At the DFT (PBEsol) level, LaPt5 (P6/mmm) (+3% biaxial strain in the (0001) plane) shows a (0001) out-of-plane strain of -2.052 %.
At the PBE+D3(BJ) level, ordered MoSe₁.₅Te₀.₅ (P3m1, trigonal) ((0001) plane strained biaxially by +1.2%) shows a (0001) out-of-plane strain of -0.498 %.